DFT results

formula; space group; case; functional; remark; theoretical shear strength at the first true-stress peak [GPa]
WC; P-6m2; WC-type structure, in shear on (10-11) along [-12-10], other stresses relaxed; RPBE; the same calculation in r2SCAN missed its lab check; 34.5